DFT results

Pd5B2 (C2/c); r2SCAN; compression modulus: 198 GPa
CuIn2AsSe2 (I-4m2); r2SCAN+rVV10; compression modulus: 63 GPa
LiMgScNb6O11 (P21/m); r2SCAN; compression modulus: 172 GPa
KAl(CN2)2 (I-42d); r2SCAN+rVV10; compression modulus: 23 GPa
Al4Ge3Sb4SiO24 (Cmm2); r2SCAN+rVV10; compression modulus: 244 GPa
KSc2Hf3B8O2 (P-6m2); r2SCAN; compression modulus: 189 GPa
NiAl7 (Fm-3m); r2SCAN; compression modulus: 108 GPa
Pd2SbTe2 (P63/mmc); r2SCAN; compression modulus: 55 GPa
CaSc8SiS10 (P1); r2SCAN; compression modulus: 74 GPa
PdAu19Tl9PbAs4P16 (Pm); r2SCAN; compression modulus: 76 GPa
Ba3Fe2Ta6O21 (C2/c); r2SCAN+U; compression modulus: 144 GPa
Mg3Sc10N12 (R3); r2SCAN; compression modulus: 174 GPa
garnet-type Dy3Sc2Ga3O12; r2SCAN; compression modulus: 169 GPa
LuWO4Cl (P-1); r2SCAN; compression modulus: 74 GPa
LiPd6Pb (P63/mmc); r2SCAN; compression modulus: 138 GPa
Ti3VIr2O (Fd-3m); PBEsol; compression modulus: 243 GPa
SrAl2Ge2 (P-3m1); r2SCAN; compression modulus: 61 GPa
Ag2HgSnTe4 (P-42m); PBEsol; compression modulus: 45 GPa
Ag2ZnSiS4 (I-4); r2SCAN; compression modulus: 68 GPa
SrBe4O5 (Pmn21); r2SCAN; compression modulus: 123 GPa
Nd4TeSe5 (P21/m); r2SCAN+rVV10; compression modulus: 69 GPa
ZnBe4PoTe4 (R3m); r2SCAN+rVV10; compression modulus: 57 GPa
Cs2Rb2Ge4Ta2O15 (C2); r2SCAN; compression modulus: 51 GPa
GeV2O7 (P-421m); r2SCAN; compression modulus: 38 GPa